DFT results

MnCoB₄ (#25) | GGA-PBEsol | Debye characteristic temperature from elastic data: 903.9 K
GeSi₃C₆ (#8), Ga on the Si site (Ga_{Si}) (site 3 of 3), doped with 8.33% gallium | GGA-PBE | unit-cell edge length a: 16.56 Å | cell parameter along the b axis: 2.727 Å | length of lattice vector c: 4.521 Å | average distance from the dopant site to its 2 nearest neighbors: 2.123 Å | change in average atomic volume: 0.367 %
SnGeO4 (P21/c), (001) surface, 9.8 Å film | SevenNet-0 (machine-learned potential) | specific surface energy: 1.08 J/m^2
Ga3Al2N5 (Cm), O substituting for N (site 4 of 5), 6.67% O | GGA-PBEsol | unit-cell edge length a: 10.48 Å | cell parameter along the b axis: 3.153 Å | length of lattice vector c: 7.739 Å | average distance from the dopant site to its 4 nearest neighbors: 2.003 Å | change in average atomic volume: 0.960 %
Ag (R-3m), (0001) surface, 7.1 Å film | GGA-PBEsol | density of states within about 0.2 eV of the Fermi energy: 0.299 states/eV per atom
TaNbN₂ (#187), neutral antisite Nb on the Ta sublattice (Nb_{Ta}), 36-atom host supercell | GGA-PBEsol | average outward displacement of the defect's nearest neighbors: 0.010 Å | greatest distance moved by any host atom: 0.011 Å
InSbSe₃ (#160), 2D form, number of layers: 2 | PBE+D3(BJ) (remark: doubtful) | ionisation energy: 5.74 eV
epsilon-gallium telluride, 2D form, layer number N = 1 | PBE+D3(BJ) | cleavage energy E_cl: 0.31 J/m^2
PdNiGeSi (#31) | PET-OMat-S (machine-learned potential) | volume per atom: 14.4 Å3/atom
(110) zircon-type calcium chromate surface, film thickness 10.4 Å | GGA-PBE (remark: doubtful) | ionisation energy: 7.47 eV
AsP, neutral P vacancy (site 2 of 3) in a sheet, 36-atom cell | GGA-PBEsol (remark: doubtful) | workfunction: 4.69 eV
ScSb3STe5, sheet | GGA-PBE (remark: doubtful) | ionisation energy: 4.64 eV